Computed values

| crystal | theory | average bond length from Cl to its 3 closest atoms [Å] |
|---|---|---|
| monoclinic KO3Cl | GGA-PBEsol | 1.499 |